Q: What does PBEsol ΔSCF on r2SCAN+rVV10 geometries give for a B atom (in BH2; bonded to 2 H, and to 3 Cu of the surface) of the adsorbed product of the step BH3 → BH2* + H* on clean Cu(111) (adsorbate coverage of 1.14 per nm²) (remark: its lab check passed, but had no case like this; the product may have lower forms)?
A: The B 1s BE (vs. E_F, one-point calibration to experiment) is 188.31 eV.

Task: estimate the r2SCAN+rVV10//rev-vdW-DF2 result for Si2Cl6 adsorbed on Co/Si-terminated CoSi(100) precovered with 0.6 iPr-dad per nm² (1.56 nm² cell, iPr-dad: 1,4-diisopropyl-1,4-diazabutadiene) (remark: the same calculation in rev-vdW-DF2 missed its lab check on clean surfaces; an adsorbed state may be short-lived; the slab's lower magnetic state isn't used; the clean surface's cell may differ in width).
Answer: change in E_ads with respect to the pristine surface (positive = less strongly bound) 0.25 eV

Task: estimate the RPBE on rescaled r2SCAN geometries result for an extra He atom in amorphous Ta2N (in one cell, at the most stable site, with nearby atoms N 2.24, Ta 2.25, N 2.42, N 2.45, N 2.50, Ta 2.81 Å away, without zero-point energy) (remark: not checked against measurements; a cell of the glass isn't fully settled; a learned potential made the glass).
Answer: solution energy at the most stable site per atom, from He gas 1.31 eV

Q: What does PW6B95-D3(BJ)//ωB97X-D3(BJ) give for the reactant complex (RC) of the protolysis MoBr4(g) + CH3OH(g) → Mo(CH3O)Br3(g) + HBr(g) (2S+1 = 3) (remark: not checked against measurements)?
A: The H − H(separated reactants) at 298 K is -64.5 kJ/mol.

Task: estimate the HSE06 on r2SCAN geometries result for a Ga atom (neighbours O at 1.82, 1.87 and 1.91 Å; nearest metal Ga at 2.85 Å; 2.47 Å from the defect) with the most spin in its sphere at an O vacancy holding one H (charge 0; as H on metal; the missing O was bonded to 3 Ga; nearest metals Ga at 1.9 Å, Ga at 1.9 Å, Ga at 2.5 Å, Ga at 3.3 Å and Ga at 3.5 Å) in amorphous oxide of In and Ga in the atomic ratio 1:5 (remark: not checked against measurements; a learned potential made the glass; this method's Ga and In couplings were 30 to 70% too small in two measured radicals; the isotropic part lacks core polarization; this form is never the stable one in HSE06).
Answer: A_iso(⁶⁹Ga) 2398 MHz, ⁶⁹Ga hyperfine tensor principal component with the smallest absolute value 2321 MHz, intermediate-magnitude principal value of the ⁶⁹Ga hyperfine tensor 2326 MHz and gallium-69 principal hyperfine parameter A of largest magnitude 2549 MHz

Task: estimate the HSE06 result for a V_As carrying 2 extra H atoms near the Al2O3 interface with cation-terminated In0.5Ga0.5As(001) (2.0 Å inside In0.5Ga0.5As from interface 1, the cation-terminated top In0.5Ga0.5As (001) surface capped by Al2O3) (remark: one site in one model; one charge is only metastable; the passivant doesn't stay bonded at the defect; includes a wider rearrangement of the stack; its depth differs with its charge; this method missed its lab check).
Answer: thermodynamic charge transition level ε(+5/+4) referenced to the In0.5Ga0.5As valence band maximum -0.02 eV, thermodynamic charge transition level ε(+5/+3) referenced to the In0.5Ga0.5As valence band maximum -0.52 eV, thermodynamic charge transition level ε(+4/+3) referenced to the In0.5Ga0.5As valence band maximum -1.01 eV and thermodynamic charge transition level ε(+2/+1) referenced to the In0.5Ga0.5As valence band maximum -0.05 eV

Task: estimate the r2SCAN+rVV10 result for one HF molecule in amorphous SiO_x network with stoichiometry x = 1.75 (represented by Si40O70) (deepest energy well in a single cell, centered 2.74 Å from the closest atom of the undisturbed matrix, with a closest contact of 1.77 Å between H and O) (remark: not checked against measurements; the glass is a bond-switching model).
Answer: solution energy (relative to the free gas, negative if bound) -0.49 eV and solution-energy zero-point correction ΔE_ZPE 0.07 eV

Q: What does r2SCAN on HSE06 geometries give for a substitutional Ge impurity at the Al site complexed with a substitutional Ge impurity at the Al site in AlN (charge +1, spin 1/2, about Cs symmetry, nucleus: Al with 4 N at 1.88 to 1.90 Å, 3.16 Å from the atom with the most spin, mean of 2 alike) (remark: this charge is never the stable one; the isotropic part lacks core polarization)?
A: The isotropic ²⁷Al HFCC is 13.8 MHz and the axial part b of the aluminum-27 hyperfine interaction (A∥ = A_iso + 2b) is 0.81 MHz.